Simulation summary

CrHfTaO6 (P42nm) | r2SCAN+U shifted to the HSE06 gap | n_⊥c (λ = 589 nm): 2.14 | index of refraction along c at a wavelength of 589 nm: 2.26